Task: estimate the PBEsol result for NaLiCs2S2 (space group C2/m).
Answer: formation energy from the elements -0.99 eV per atom

Q: What does optB86b-vdW give for Hf2PdAg (space group Fm-3m) (remark: doubtful: it includes the strain energy of another functional's geometry)?
A: The formation energy from the elements is -0.26 eV per atom.

Task: estimate the LDA result for Mg4TaNbN6 (space group C2).
Answer: formation energy from the elements -1.36 eV per atom

Q: What does PBEsol give for Cs2SrZn2Se2S2 (space group C2/m)?
A: The formation energy from the elements is -1.26 eV per atom.

Task: estimate the vdW-DF3-opt1 result for Pb2SnBr6 (space group R-3m).
Answer: formation energy from the elements -1.10 eV per atom

Task: estimate the PET-OMat-S (machine-learned potential) result for YTaC2 (space group R-3m).
Answer: formation energy from the elements -0.56 eV per atom

Task: estimate the OFR2 result for GeC7 (space group P-43m) (remark: doubtful: it includes the strain energy of another functional's geometry).
Answer: formation energy from the elements 0.66 eV per atom

Q: What does optB88-vdW give for Hf3GeC (space group Cmcm) (remark: doubtful: it includes the strain energy of another functional's geometry)?
A: The formation energy from the elements is -0.84 eV per atom.

Q: What does AM05 give for Li3As (space group Fm-3m)?
A: The formation energy from the elements is -0.70 eV per atom.
In experiments on Li3As (P63/mmc), the formation enthalpy is -340 kJ/mol, or -0.881 eV/atom.

Q: What does LDA give for MoNb5N6 (space group P-6m2) (remark: doubtful: it includes the strain energy of another functional's geometry)?
A: The formation energy from the elements is -1.59 eV per atom.

Task: estimate the PBEsol result for CuAlCl4 (space group I-4).
Answer: formation energy from the elements -1.20 eV per atom

Q: What does MACE-MPA-0 (machine-learned potential) give for CoPt3Si8 (space group Pm-3m)?
A: The formation energy from the elements is -0.42 eV per atom.

Q: What does PET-OMat-S (machine-learned potential) give for Li3GdAs2 (space group P-3m1)?
A: The formation energy from the elements is -1.00 eV per atom.

Task: estimate the HSE06 result for LaCd3Al2 (space group P6/mmm).
Answer: formation energy from the elements -0.20 eV per atom

Task: estimate the SOGGA result for Mg3Zn3HfO8 (space group C2/m) (remark: doubtful: it includes the strain energy of another functional's geometry).
Answer: formation energy from the elements -2.25 eV per atom

Task: estimate the r2SCAN result for NaBaAs (space group P4/nmm).
Answer: formation energy from the elements -1.06 eV per atom

Task: estimate the HSE06 result for CuInSe2 (space group P3m1) (remark: doubtful: it includes the strain energy of another functional's geometry).
Answer: formation energy from the elements -0.52 eV per atom
As measured, CuInSe2 (I-42d) has a formation enthalpy of -200 kJ/mol.

Q: What does r2SCAN give for Ca2AuN (space group R-3m)?
A: The formation energy from the elements is -0.90 eV per atom.

Q: What does r2SCAN+rVV10 give for Sr2HfO4 (space group Pbam)?
A: The formation energy from the elements is -3.48 eV per atom.

Task: estimate the PBEsol result for Sr4GeSn (space group R-3m).
Answer: formation energy from the elements -0.56 eV per atom

Task: estimate the r2SCAN result for MgZn3Se4 (space group P3m1).
Answer: formation energy from the elements -0.99 eV per atom

Q: What does SevenNet-0 (machine-learned potential) give for La2AsTe (space group P4/mmm)?
A: The formation energy from the elements is -1.59 eV per atom.

Q: What does HSE06 give for Ba4SrTe5 (space group R-3m)?
A: The formation energy from the elements is -2.03 eV per atom.

Task: estimate the HSE06 result for SrCaPd2O6 (space group Amm2).
Answer: formation energy from the elements -1.42 eV per atom

Q: What does MACE-MPA-0 (machine-learned potential) give for CuAu3Ag8 (space group C2/m)?
A: The formation energy from the elements is -0.01 eV per atom.

Q: What does MACE-MPA-0 (machine-learned potential) give for LaPdGa2Si (space group I4mm)?
A: The formation energy from the elements is -0.76 eV per atom.

Q: What does r2SCAN give for Ti5WAu2 (space group P-4m2)?
A: The formation energy from the elements is -0.31 eV per atom.

Task: estimate the vdW-DF2 result for Na2ThBr3Cl3 (space group P31m).
Answer: formation energy from the elements -2.18 eV per atom

Q: What does PET-OMAD-S (machine-learned potential) give for La2PdIrMg4 (space group Amm2)?
A: The formation energy from the elements is -0.47 eV per atom.

Q: What does PBEsol give for TaMo3 (space group P4/mmm)?
A: The formation energy from the elements is -0.12 eV per atom.

Q: What does MACE-MPA-0 (machine-learned potential) give for Mg4RhAg (space group P4/mmm)?
A: The formation energy from the elements is -0.30 eV per atom.

Task: estimate the r2SCAN+D3(BJ) result for TlIn3H4Te4 (space group P1).
Answer: formation energy from the elements -0.23 eV per atom